Computed values

| Compound | Space group | Functional | Permittivity at 633 nm (ε1) | Permittivity at 633 nm (ε2) |
|---|---|---|---|---|
| Sr2MgGa3Ge4 | #115 | DFT-r2SCAN | 9.8 | 19 |